Calculated properties

At the DFT (LDA) level, ordered NiSn0.5Ge1.5 in #224 shows a NiSn2–NiGe2 mixing energy (Fm-3m endmembers as reference) of 45.72 meV/atom.